DFT results

Q: What does r2SCAN meta-GGA give for orthorhombic LaFeO3(100) surface in #63?
A: The surface energy is 0.83 J/m².